compound & symmetry & system & functional & remark & result \\
\hline
beta-gallium oxide & C2/m & magnesium at the gallium position adjacent to a gallium-site vacancy (Mg$_\text{Ga}$–V$_\text{Ga}$), on Ga bonded to 4 O at 1.84 Å on average and Ga bonded to 4 O at 1.84 Å on average, magnetization 2 μB per cell at charge +2 and 1 μB per cell at charge +1 & DD-r2SCAN & the same atoms are lower as another defect & (+2/+1) defect level above the top of the valence band 1.39 eV; (+2/+1) defect level below the bottom of the conduction band 4.15 eV \\
monoclinic hafnium oxide & - & carbon at the oxygen position adjacent to lanthanum at the hafnium position (C$_\text{O}$–La$_\text{Hf}$), at the O site with 4 Hf neighbors (average distance 2.20 Å), spin moment 0 μB in the -1 charge state and 1 μB in the -2 charge state, with the -1 charge state in a metastable structure & HISS & a lower electronic state was found; this method missed its lab check & (−1/−2) defect level above the top of the valence band 3.23 eV; (−1/−2) defect level below the bottom of the conduction band 3.34 eV \\